Simulation summary

With r²SCAN, we obtain for the (100) In2Ga3As4Sb surface in I-4m2 (4.2 Å slab) an ionization energy of 4.72 eV.